DFT results

HSE06 ΔSCF on r2SCAN+rVV10 geometries run on clean Si(100)-p(2×2) surface with asymmetric dimers, surface Si atom (bonded to Si, and to 2 F and N of the adsorbate; 0.1 Å above the adsorbate-free surface's top heavy atom) beside reacted NF3 (split into N (on Si) and 3 × F (on Si)), 0.85 nm⁻² coverage (remark: other products may be lower) finished: EB(Si 2p3/2) (adsorbate-free surface E_vac = 0, calibrated to one experimental line) = 107.04 eV, ΔBE(Si 2p3/2) vs. the substrate peak = 2.75 eV
PBEsol ΔSCF on r2SCAN+rVV10 geometries run on Ru(0001) with a quarter monolayer of atomic oxygen adsorbed at hcp hollows in a (2×2) arrangement, Si atom (bonded to 4 O) of intact adsorbed Si(OEt)4, 0.99 nm⁻² coverage (remark: its lab check passed, but had no case like this; the hole is probably overscreened in this small cell) finished: Si 2p3/2 core-level binding energy relative to EF (calibrated against one experimental peak) = 102.61 eV
r2SCAN ΔSCF on r2SCAN+rVV10 geometries run on α-cristobalite SiO2(101) surface with 4.9 single silanol groups per nm², Si atom (in C4H15HfN2O3Si; bonded to H, O and 2 N) of the adsorbed product of the step Hf-O-H* + SiH(NMe2)3 → Hf-O-SiH(NMe2)2* + HNMe2 (earlier: HfCl4 binds at O-H and loses Cl as HCl, then H2O replaces the grafted group's Cl with OH, releasing HCl (three times)), 0.61 nm⁻² coverage (remark: its lab check passed, but had no case like this; the product may have lower forms) finished: EB(Si 2p3/2) (adsorbate-free surface E_vac = 0, calibrated to one experimental line) = 107.15 eV, ΔBE(Si 2p3/2) vs. the substrate peak = -1.49 eV, initial-state term of ΔEB(Si 2p3/2) relative to the substrate line = -1.16 eV, final-state contribution to the Si 2p3/2 core-level shift relative to the substrate peak = -0.33 eV
r2SCAN ΔSCF on r2SCAN+rVV10 geometries run on pristine NiSi(010) in the Pnma setting with b as the smallest lattice parameter, surface Si atom (bonded to 4 Ni and Si, and to Si of the adsorbate; 0.2 Å above the adsorbate-free surface's top heavy atom; one of 2 alike) beside reacted SiF2 (split into FSi (on Ni and Si) and F (on Si)), 0.89 nm⁻² coverage (remark: its lab check passed, but had no case like this; the thin slab distorts; the surface is metastable, as it has a lower form; other products may be lower) finished: Si 2p3/2 core-level binding energy relative to EF (calibrated against one experimental peak) = 98.94 eV, ΔBE(Si 2p3/2) vs. the substrate peak = -0.62 eV, initial-state term of ΔEB(Si 2p3/2) relative to the substrate line = -0.53 eV, final-state contribution to the Si 2p3/2 core-level shift relative to the substrate peak = -0.09 eV
r2SCAN ΔSCF on r2SCAN+rVV10 geometries run on bare C54-TiSi2(001), surface Si atom (bonded to 3 Si and 4 Ti, and to N of the adsorbate; level with the adsorbate-free surface's top heavy atom) beside intact adsorbed benzotriazole, coverage 0.64 per nm² (remark: its lab check passed, but had no case like this; the thin slab distorts; the surface is metastable, as it has a lower form) finished: Si 2p3/2 core-level binding energy relative to EF (calibrated against one experimental peak) = 99.57 eV, ΔBE(Si 2p3/2) vs. the substrate peak = 0.59 eV, initial-state term of ΔEB(Si 2p3/2) relative to the substrate line = 0.54 eV, final-state contribution to the Si 2p3/2 core-level shift relative to the substrate peak = 0.05 eV
RPBE ΔSCF on r2SCAN+rVV10 geometries run on uncovered (111) face of CoSi2 with a terminal silicon–cobalt–silicon trilayer, surface Si atom (bonded to 3 Co and 3 Si, and to Si of the adsorbate; level with the adsorbate-free surface's top heavy atom; one of 2 alike) beside reacted SiH2I2 (split into SiH2 (on Co and Si) and 2 × I (on Co and Si)), 0.91 nm⁻² coverage (remark: its lab check passed, but had no case like this; other products may be lower) finished: Si 2p3/2 core-level binding energy relative to EF (calibrated against one experimental peak) = 99.18 eV, ΔBE(Si 2p3/2) vs. the substrate peak = -0.32 eV
HSE06 ΔSCF on r2SCAN+rVV10 geometries run on dimerized (100) face of Si0.5Ge0.5, each dimer carrying OH on its silicon atom and H on its germanium atom, with the OH groups zigzagging from side to side along the row, surface Si atom (bonded to O and 2 Ge, and to O of the adsorbate; 1.2 Å below the adsorbate-free surface's top heavy atom) beside reacted O3 (split into 3 × O (on Si)), 0.82 nm⁻² coverage (remark: one random arrangement of the alloy; other products may be lower) finished: EB(Si 2p3/2) (adsorbate-free surface E_vac = 0, calibrated to one experimental line) = 105.40 eV, ΔBE(Si 2p3/2) vs. the substrate peak = 1.66 eV
HSE06 ΔSCF on r2SCAN+rVV10 geometries run on bare α-Al2O3(0001), Si atom (bonded to 3 Cl and Si; one of 2 alike) of intact adsorbed Si2Cl6, coverage 0.73 per nm² (remark: its lab check passed, but had no case like this; at best metastable, as a reacted form is lower) finished: EB(Si 2p3/2) (adsorbate-free surface E_vac = 0, calibrated to one experimental line) = 109.33 eV
r2SCAN ΔSCF on r2SCAN+rVV10 geometries run on bare Mo(110) slab, Si atom (in C6H16NSi; bonded to 2 H and N, and to 3 Mo of the surface) of reacted SiH3(NiPr2) (split into C6H16NSi (on Mo) and H (on Mo)), 0.89 nm⁻² coverage (remark: its lab check passed, but had no case like this; other products may be lower) finished: Si 2p3/2 core-level binding energy relative to EF (calibrated against one experimental peak) = 99.93 eV
PBEsol ΔSCF on r2SCAN+rVV10 geometries run on clean RuAl(110) surface, Si atom (in C3H9OSi; bonded to O and 3 C) of reacted SiMe3(OMe) (split into C3H9OSi (on Al and Ru) and CH3 (on Al and Ru)), 1.00 nm⁻² coverage (remark: its lab check passed, but had no case like this; other products may be lower) finished: Si 2p3/2 core-level binding energy relative to EF (calibrated against one experimental peak) = 100.96 eV
HSE06 ΔSCF on r2SCAN+rVV10 geometries run on beta-Si3N4 (0001) (clean surface), surface Si atom (bonded to 4 N; 1.6 Å below the surface's top heavy atom; one of 9 alike) (remark: its lab check passed, but had no case like this; the surface is metastable, as it has a lower form) finished: Si 2p3/2 CEBE (vs. vacuum, calibrated to one measured line) = 106.64 eV
r2SCAN ΔSCF on r2SCAN+rVV10 geometries run on Ir(111) with a quarter monolayer of O adsorbed at fcc hollows in a (2×2) pattern, Si atom (in H4NSi3; bonded to H and N, and to 2 Ir of the surface) of reacted trisilylamine (split into H4NSi3 (on Ir and O) and 5 × H (on Ir)), 0.98 nm⁻² coverage (remark: its lab check passed, but had no case like this; other products may be lower) finished: Si 2p3/2 core-level binding energy relative to EF (calibrated against one experimental peak) = 100.54 eV